DFT results

Formula & System & Method & Remark & Result \\
\hline
amorphous SiO2 with 4.1 OH per nm² & reaction [C4H11O2Si]* + Ru(tmm)(CO)3 → [C4H11O2Si]Ru(tmm)(CO)2* + CO (Ru(tmm)(CO)3 = tricarbonyl(trimethylenemethane)ruthenium) at a full inhibitor layer of butyltrihydroxysilane (bound by Si(nBu)(OH)3 + H* → SiC4H11O2* + H2O; 2.8 per nm²), 1.45 nm² cell & r²SCAN+rVV10 & an unconfirmed saddle; one patch of a glass that a learned potential made; the slab has a lower form & Bader charge on the reacting O atom in the transition state -1.48 e; Bader charge on the reacting Ru atom in the transition state 0.88 e; Bader charge on the reacting C atom in the transition state 1.14 e \\
amorphous Al2O3 with 7.2×10¹⁴ OH/cm² & reaction O-H* + MoCl5 → O-MoCl4* + HCl at a full inhibitor layer of butylsilane (bound by SiH3(nBu) + H* → SiC4H11* + H2; 2.7 per nm²), 1.11 nm² cell & r²SCAN+rVV10 & an unconfirmed saddle; one patch of a glass that a learned potential made; the slab has a lower form & Bader charge on the reacting O atom in the transition state -1.36 e; Bader charge on the reacting H atom in the transition state 0.49 e; Bader charge on the reacting Mo atom in the transition state 2.17 e; Bader charge on the reacting Cl atom in the transition state -0.48 e \\
monoclinic HfO2(-111) ALD starting surface with 2.3 terminal hydroxyls and 2.3 bridging hydroxyls (OH) per nm² & reaction O-H* + (O)2Hf(C5H5)(NMe2)* → (O)3Hf(C5H5)* + HNMe2 (later ligand exchange; following O-H* + HfCp(NMe2)3 → O-Hf(C5H5)(NMe2)2* + HNMe2 and then O-H* + O-Hf(C5H5)(NMe2)2* → (O)2Hf(C5H5)(NMe2)* + HNMe2; the grafted Hf is bonded to three O of the surface), 1.31 nm² cell & r²SCAN+rVV10 & - & Bader charge on the reacting O atom in the transition state -1.29 e; Bader charge on the reacting H atom in the transition state 0.56 e; Bader charge on the reacting N atom in the transition state -1.21 e \\